First-principles data

crystal  space group  method  volume [Å³/atom]
Cm$_2$Cl$_3$  C2/m  r2SCAN+rVV10  27.0
CaPd$_2$SiAs  I4mm  DFT (r2SCAN)  18.0
NaLiZnP$_2$O$_7$  C222$_1$  DFT (r2SCAN)  12.3
Sr$_2$La$_3$CuFe$_4$O$_{15}$  R$\bar{3}$m  r2SCAN+U  11.7
ordered Hg$_{0.5}$Cd$_{0.5}$Se  P$\bar{4}$m2  r2SCAN+rVV10  28.7
PtCuGa$_2$  P$\bar{1}$  DFT (r2SCAN)  15.4
ZnInGa$_6$  Pmm2  DFT (r2SCAN)  20.8
ZrNbMo2  P4/mmm  DFT (r2SCAN)  17.6